Calculated properties

Crystal & Symmetry & Case & Theory & Defect emission linewidth (FWHM) at T = 300 K [eV] & Total Huang-Rhys (HR) factor of the defect centre \\
\hline
MgV$_{2}$O$_{6}$ & C2/m, No. 12 & $\mathrm{Ni_{Mg}}$ center & the study of a defect (r2SCAN, along one configuration coordinate) & 0.61 & 9.0 \\
Cu$_{2}$GeTeS$_{2}$ & Imm2, No. 44 & $\mathrm{Co_{Cu}}$ center & the study of a defect (r2SCAN, along one configuration coordinate) & 0.19 & 4.7 \\